Q: What does r²SCAN give for an In atom (bonded to 5 O; 2.69 Å from the defect) at an O vacancy holding two H (charge +2; as one H on metal and a hydroxyl; the missing O was bonded to 2 In and 1 Zn; nearest metals Zn at 1.9 Å, In at 2.3 Å, In at 2.5 Å, Zn at 2.7 Å and In at 3.4 Å) in amorphous In-Zn oxide (In:Zn = 5:1) (remark: not checked against measurements; a learned potential made the glass; without the cell's charged background, about 0.2 eV higher per unit of positive charge; with the core hole its sign may differ)?
A: The initial-state In 1s binding-energy shift (relative to its element's mean in the defect-free film) is 0.35 eV and the initial-state In 1s binding-energy shift (relative to the same atom without the defect) is 0.14 eV.

Q: What does r²SCAN give for an In atom (bonded to 5 O; 3.95 Å from the defect) at interstitial H (charge +1; as a hydroxyl; nearest metals Zn at 2.5 Å, In at 2.6 Å, In at 2.7 Å, In at 3.1 Å and Zn at 3.1 Å) in In-Zn-O in the amorphous phase (In:Zn at. ratio 2:1) (remark: not checked against measurements; a learned potential made the glass; includes a lasting rearrangement of the glass; without the cell's charged background, about 0.2 eV higher per unit of positive charge; with the core hole its sign may differ)?
A: The initial-state In 1s binding-energy shift (relative to its element's mean in the defect-free film) is 0.23 eV and the initial-state In 1s binding-energy shift (relative to the same atom without the defect) is 0.33 eV.

Task: estimate the r²SCAN result for an In atom (neighbours O at 2.07, 2.09, 2.15, 2.17 and 2.24 Å; nearest metal Ga at 3.14 Å; 3.64 Å from the defect) at an O vacancy (charge +2; the missing O was bonded to 2 Ga and 1 Zn; nearest metals Ga at 1.8 Å, Zn at 1.9 Å, Ga at 2.7 Å, Ga at 2.7 Å and Ga at 3.4 Å) in amorphous 2:1:1 indium-gallium-zinc oxide (remark: not checked against measurements; a learned potential made the glass; without the cell's charged background, about 0.2 eV higher per unit of positive charge; with the core hole its sign may differ).
Answer: initial-state In 1s binding-energy shift (relative to its element's mean in the defect-free film) 0.22 eV and initial-state In 1s binding-energy shift (relative to the same atom without the defect) 0.51 eV

Task: estimate the r²SCAN result for an In atom (bonded to 6 O; 2.91 Å from the defect) at an O vacancy with one H 2.4 Å away (charge -1; as H on metal; the missing O was bonded to 1 Ga and 2 Zn; the metals nearest to the vacant site are Zn at 1.5 Å, Ga at 1.6 Å, Zn at 1.6 Å, Zn at 3.5 Å and Ga at 3.6 Å) in low-density a-InGaZnO4 model with ρ = 5.24 g·cm⁻³ (remark: not checked against measurements; a learned potential made the glass; metals trap two of the electrons, and in HSE06 such forms are almost never as stable as charge +1; without the cell's charged background, about 0.2 eV higher per unit of positive charge; with the core hole its sign may differ).
Answer: initial-state In 1s binding-energy shift (relative to its element's mean in the defect-free film) -0.27 eV and initial-state In 1s binding-energy shift (relative to the same atom without the defect) -0.05 eV

Q: What does r²SCAN give for an In atom (bonded to 6 O; 3.65 Å from the defect) at an O vacancy holding one H (charge +1; as H on metal; the missing O was bonded to 2 In and 1 Ga; nearest metals In at 2.1 Å, In at 2.3 Å, Ga at 2.7 Å, Zn at 3.0 Å and Ga at 3.2 Å) in amorphous 2:1:3 indium-gallium-zinc oxide (remark: not checked against measurements; a learned potential made the glass; includes a lasting rearrangement of the glass; without the cell's charged background, about 0.2 eV higher per unit of positive charge; with the core hole its sign may differ)?
A: The initial-state In 1s binding-energy shift (relative to its element's mean in the defect-free film) is -0.05 eV and the initial-state In 1s binding-energy shift (relative to the same atom without the defect) is 0.00 eV.

Q: What does r²SCAN give for an In atom (bonded to 6 O; 3.70 Å from the defect) at an O vacancy holding two H (charge 0; as two H on metals; the missing O was bonded to 1 In, 1 Ga and 1 Zn; nearest metals Ga at 1.8 Å, Zn at 1.9 Å, In at 2.2 Å, Ga at 3.2 Å and Ga at 3.5 Å) in amorphous 3:2:1 indium-gallium-zinc oxide (remark: not checked against measurements; a learned potential made the glass; with the core hole its sign may differ)?
A: The initial-state In 1s binding-energy shift (relative to its element's mean in the defect-free film) is -0.06 eV and the initial-state In 1s binding-energy shift (relative to the same atom without the defect) is -0.21 eV.

Task: estimate the r²SCAN result for an In atom (bonded to 5 O; 3.99 Å from the defect) (the higher in shift of 2 such) at an O vacancy with one H 2.2 Å away (charge -1; as H on metal; the missing O was bonded to 1 In, 1 Ga and 2 Zn; the metals nearest to the vacant site are Zn at 1.4 Å, Ga at 1.5 Å, Zn at 2.0 Å, In at 2.4 Å and Zn at 3.4 Å) in amorphous 4:2:3 indium-gallium-zinc oxide (remark: not checked against measurements; a learned potential made the glass; it may ionize in a larger cell; metals trap two of the electrons, and in HSE06 such forms are almost never as stable as charge +1; without the cell's charged background, about 0.2 eV higher per unit of positive charge; with the core hole its sign may differ).
Answer: initial-state In 1s binding-energy shift (relative to its element's mean in the defect-free film) 0.00 eV and initial-state In 1s binding-energy shift (relative to the same atom without the defect) -0.18 eV

Q: What does r²SCAN give for an In atom (bonded to 6 O; to 5 O without the defect; 3.58 Å from the defect) at interstitial H (charge +1; as a hydroxyl; nearest metals Ga at 2.5 Å, In at 2.6 Å, In at 2.6 Å, In at 2.8 Å and Zn at 3.2 Å) in amorphous In-Ga-Zn oxide (In:Ga:Zn = 2:3:1) (remark: not checked against measurements; a learned potential made the glass; includes a lasting rearrangement of the glass; without the cell's charged background, about 0.2 eV higher per unit of positive charge; with the core hole its sign may differ)?
A: The initial-state In 1s binding-energy shift (relative to its element's mean in the defect-free film) is 0.00 eV and the initial-state In 1s binding-energy shift (relative to the same atom without the defect) is -0.07 eV.

Task: estimate the r²SCAN result for an In atom (bonded to 6 O; to 7 O without the defect; 2.61 Å from the defect) at an O vacancy (charge 0; the missing O was bonded to 3 In and 1 Zn; nearest metals In at 1.9 Å, In at 2.2 Å, Zn at 2.5 Å, In at 2.6 Å and Ga at 3.2 Å) in amorphous 4:1:1 indium-gallium-zinc oxide (remark: not checked against measurements; a learned potential made the glass; with the core hole its sign may differ).
Answer: initial-state In 1s binding-energy shift (relative to its element's mean in the defect-free film) 0.25 eV and initial-state In 1s binding-energy shift (relative to the same atom without the defect) 0.21 eV

Task: estimate the r²SCAN result for an In atom (bonded to 5 O; 3.17 Å from the defect) at interstitial H (charge -1; as a hydroxyl; nearest metals Zn at 2.6 Å, In at 2.9 Å, In at 2.9 Å, Ga at 3.0 Å and In at 3.1 Å) in amorphous 3:1:1 indium-gallium-zinc oxide (remark: not checked against measurements; a learned potential made the glass; it may ionize in a larger cell; metals trap two of the electrons, and in HSE06 such forms are almost never as stable as charge +1; without the cell's charged background, about 0.2 eV higher per unit of positive charge; with the core hole its sign may differ).
Answer: initial-state In 1s binding-energy shift (relative to its element's mean in the defect-free film) -0.12 eV and initial-state In 1s binding-energy shift (relative to the same atom without the defect) -0.01 eV

Task: estimate the r²SCAN result for an In atom (with a share of the trapped electrons; neighbours O at 2.06, 2.07, 2.23 and 2.27 Å; nearest metal In at 2.66 Å; 2.91 Å from the defect) at interstitial H (charge -1; as a hydroxyl; nearest metals Zn at 2.4 Å, Zn at 2.5 Å, In at 2.9 Å, Zn at 3.0 Å and In at 3.1 Å) in In-Zn-O in the amorphous phase (In:Zn at. ratio 1:2) (remark: not checked against measurements; a learned potential made the glass; it may ionize in a larger cell; metals trap two of the electrons, and in HSE06 such forms are almost never as stable as charge +1; includes a lasting rearrangement of the glass; without the cell's charged background, about 0.2 eV higher per unit of positive charge; with the core hole its sign may differ).
Answer: initial-state In 1s binding-energy shift (relative to its element's mean in the defect-free film) 0.06 eV and initial-state In 1s binding-energy shift (relative to the same atom without the defect) 0.20 eV

Task: estimate the r²SCAN result for an In atom (bonded to 5 O; to 6 O without the defect; 2.54 Å from the defect) at an O vacancy holding one H (charge +1; as H on metal; the missing O was bonded to 1 In and 3 Ga; nearest metals Ga at 1.9 Å, Ga at 2.1 Å, Ga at 2.5 Å, In at 2.5 Å and Ga at 3.2 Å) in amorphous 1:4:1 indium-gallium-zinc oxide (remark: not checked against measurements; a learned potential made the glass; without the cell's charged background, about 0.2 eV higher per unit of positive charge; with the core hole its sign may differ).
Answer: initial-state In 1s binding-energy shift (relative to its element's mean in the defect-free film) 0.36 eV and initial-state In 1s binding-energy shift (relative to the same atom without the defect) 0.30 eV

Task: estimate the r²SCAN result for an In atom (bonded to 4 O; 3.88 Å from the defect) at interstitial H (charge +1; as a hydroxyl; nearest metals Ga at 2.5 Å, In at 2.6 Å, In at 2.9 Å, In at 3.0 Å and In at 3.1 Å) in In-Ga-O in the amorphous phase (In:Ga at. ratio 3:1) (remark: not checked against measurements; a learned potential made the glass; without the cell's charged background, about 0.2 eV higher per unit of positive charge; with the core hole its sign may differ).
Answer: initial-state In 1s binding-energy shift (relative to its element's mean in the defect-free film) 0.18 eV and initial-state In 1s binding-energy shift (relative to the same atom without the defect) -0.02 eV

Q: What does r²SCAN give for an In atom (bonded to 6 O; 3.68 Å from the defect) at interstitial H (charge -1; as a hydroxyl; nearest metals Zn at 2.5 Å, In at 2.5 Å, Zn at 2.6 Å, In at 2.7 Å and Zn at 2.7 Å) in In-Zn-O in the amorphous phase (In:Zn at. ratio 1:3) (remark: not checked against measurements; a learned potential made the glass; it may ionize in a larger cell; metals trap two of the electrons, and in HSE06 such forms are almost never as stable as charge +1; without the cell's charged background, about 0.2 eV higher per unit of positive charge; with the core hole its sign may differ)?
A: The initial-state In 1s binding-energy shift (relative to its element's mean in the defect-free film) is 0.21 eV and the initial-state In 1s binding-energy shift (relative to the same atom without the defect) is 0.07 eV.

Task: estimate the r²SCAN result for an In atom (bonded to 5 O; 3.17 Å from the defect) at interstitial H (charge -1; as H on metal; nearest metals In at 1.8 Å, Zn at 2.2 Å, In at 2.8 Å, In at 3.2 Å and In at 3.2 Å) in amorphous In-Ga-Zn oxide (In:Ga:Zn = 10:1:1) (remark: not checked against measurements; a learned potential made the glass; usually not the lowest form at this charge; includes a lasting rearrangement of the glass; without the cell's charged background, about 0.2 eV higher per unit of positive charge; with the core hole its sign may differ).
Answer: initial-state In 1s binding-energy shift (relative to its element's mean in the defect-free film) -0.58 eV and initial-state In 1s binding-energy shift (relative to the same atom without the defect) -0.04 eV

Task: estimate the r²SCAN result for an In atom (bonded to 5 O; to 4 O without the defect; 3.39 Å from the defect) at an O vacancy (charge +2; the missing O was bonded to 1 In and 2 Zn; nearest metals Zn at 1.9 Å, Zn at 2.2 Å, Zn at 2.6 Å, In at 3.0 Å and In at 3.4 Å) in amorphous 1:1:4 indium-gallium-zinc oxide (remark: not checked against measurements; a learned potential made the glass; without the cell's charged background, about 0.2 eV higher per unit of positive charge; with the core hole its sign may differ).
Answer: initial-state In 1s binding-energy shift (relative to its element's mean in the defect-free film) -0.15 eV and initial-state In 1s binding-energy shift (relative to the same atom without the defect) -0.20 eV

Task: estimate the r²SCAN result for an In atom (bonded to 5 O; 3.94 Å from the defect) at an O vacancy holding two H (charge +2; as one H on metal and a hydroxyl; the missing O was bonded to 4 Zn; nearest metals Zn at 1.9 Å, Zn at 1.9 Å, Zn at 2.0 Å, Zn at 2.0 Å and Ga at 3.6 Å) in amorphous In-Ga-Zn oxide (In:Ga:Zn = 5:1:6) (remark: not checked against measurements; a learned potential made the glass; without the cell's charged background, about 0.2 eV higher per unit of positive charge; with the core hole its sign may differ).
Answer: initial-state In 1s binding-energy shift (relative to its element's mean in the defect-free film) 0.47 eV and initial-state In 1s binding-energy shift (relative to the same atom without the defect) 0.04 eV

Q: What does r²SCAN give for an In atom (bonded to 6 O; 2.98 Å from the defect) at interstitial H (charge -1; as a hydroxyl; nearest metals Zn at 2.3 Å, Zn at 2.4 Å, Ga at 2.6 Å, In at 2.6 Å and In at 3.0 Å) in amorphous In-Ga-Zn oxide (In:Ga:Zn = 1:3:2) (remark: not checked against measurements; a learned potential made the glass; metals trap two of the electrons, and in HSE06 such forms are almost never as stable as charge +1; without the cell's charged background, about 0.2 eV higher per unit of positive charge; with the core hole its sign may differ)?
A: The initial-state In 1s binding-energy shift (relative to its element's mean in the defect-free film) is -0.10 eV and the initial-state In 1s binding-energy shift (relative to the same atom without the defect) is 0.03 eV.

Q: What does r²SCAN give for an In atom (bonded to 6 O; 3.79 Å from the defect) at an O vacancy with one H 3.2 Å away (charge -1; as H on metal; the missing O was bonded to 1 In and 2 Ga; the metals nearest to the vacant site are In at 1.7 Å, Ga at 1.7 Å, Ga at 2.2 Å, Ga at 2.6 Å and Ga at 3.5 Å) in In-Ga-O in the amorphous phase (In:Ga at. ratio 1:1) (remark: not checked against measurements; a learned potential made the glass; metals trap two of the electrons, and in HSE06 such forms are almost never as stable as charge +1; includes a lasting rearrangement of the glass; without the cell's charged background, about 0.2 eV higher per unit of positive charge; with the core hole its sign may differ)?
A: The initial-state In 1s binding-energy shift (relative to its element's mean in the defect-free film) is -0.52 eV and the initial-state In 1s binding-energy shift (relative to the same atom without the defect) is 0.08 eV.

Task: estimate the r²SCAN result for an In atom (bonded to 6 O; 3.76 Å from the defect) at an O vacancy holding one H (charge +1; as H on metal; the missing O was bonded to 3 Ga; nearest metals Ga at 1.9 Å, Ga at 2.1 Å, Ga at 2.4 Å, Ga at 3.4 Å and Ga at 3.6 Å) in In-Ga-O in the amorphous phase (In:Ga at. ratio 1:5) (remark: not checked against measurements; a learned potential made the glass; includes a lasting rearrangement of the glass; without the cell's charged background, about 0.2 eV higher per unit of positive charge; with the core hole its sign may differ).
Answer: initial-state In 1s binding-energy shift (relative to its element's mean in the defect-free film) -0.13 eV and initial-state In 1s binding-energy shift (relative to the same atom without the defect) 0.25 eV

Q: What does r²SCAN give for an In atom (bonded to 6 O; 2.63 Å from the defect) at interstitial H (charge +1; as a hydroxyl; nearest metals Ga at 2.3 Å, In at 2.4 Å, In at 2.6 Å, Ga at 2.7 Å and In at 2.9 Å) in amorphous In-Ga oxide (In:Ga = 1:2) (remark: not checked against measurements; a learned potential made the glass; without the cell's charged background, about 0.2 eV higher per unit of positive charge; with the core hole its sign may differ)?
A: The initial-state In 1s binding-energy shift (relative to its element's mean in the defect-free film) is -0.47 eV and the initial-state In 1s binding-energy shift (relative to the same atom without the defect) is 0.24 eV.